DFT results

With PBE, we obtain for Ta replacing Hf (site 2 of 2) in Hf$_3$ZrO$_8$ (No. 25) (1-in-6 replacement) a lattice constant a of 3.595 Å, a unit-cell parameter b of 7.205 Å, a cell parameter along the c axis of 5.229 Å, an average distance from the dopant site to its 4 nearest neighbors of 2.008 Å and a relative change in mean atomic volume of -0.145 %.

Calculations on Sc replacing Ti in TiWAl$_6$ (No. 123) (1-in-4 replacement) with PBE yield a lattice constant a of 3.831 Å, a cell parameter along the c axis of 8.510 Å, an average distance from the dopant site to its 12 nearest neighbors of 2.841 Å and a relative change in mean atomic volume of 1.291 %.

With r2SCAN, we obtain for Ge replacing Si in LiRh$_2$Si$_2$ (No. 127) (1-in-12 replacement) a lattice constant a of 7.005 Å, a cell parameter along the c axis of 2.745 Å, an average distance from the dopant site to its 11 nearest neighbors of 2.625 Å and a relative change in mean atomic volume of 0.736 %.

With PBE, we obtain for Zr replacing Ti in BTO (BaTiO$_3$) (No. 38) (biaxial ε$_∥$ = +0.5% on (001), doping level 1/6) a lattice constant a of 4.002 Å, a unit-cell parameter b of 5.837 Å, a cell parameter along the c axis of 5.883 Å, an average distance from the dopant site to its 4 nearest neighbors of 2.065 Å and a relative change in mean atomic volume of 0.647 %.

Calculations on Br replacing S (site 1 of 4) in Nb$_2$WMoS$_8$ (No. 187) (1-in-24 replacement) with rev-vdW-DF2 yield a lattice constant a of 3.246 Å, a cell parameter along the c axis of 24.60 Å, an average distance from the dopant site to its 3 nearest neighbors of 2.650 Å and a relative change in mean atomic volume of 0.935 %.

With PBE, we obtain for Zr replacing Al in GaAlO$_3$ (No. 155) (1-in-8 replacement) a lattice constant a of 5.020 Å, a cell parameter along the c axis of 13.54 Å, an average distance from the dopant site to its 6 nearest neighbors of 2.104 Å and a relative change in mean atomic volume of 4.594 %.

With PBE+D3(BJ), we obtain for Zn replacing Ga (site 1 of 4) in Ga$_4$Se$_3$S (No. 156) (1-in-16 replacement) a lattice constant a of 3.755 Å, a cell parameter along the c axis of 15.59 Å, an average distance from the dopant site to its 4 nearest neighbors of 2.431 Å and a relative change in mean atomic volume of -1.190 %.

With PBE, we obtain for WReO$_6$ (No. 123) a lattice constant a of 3.806 Å and a cell parameter along the c axis of 7.617 Å.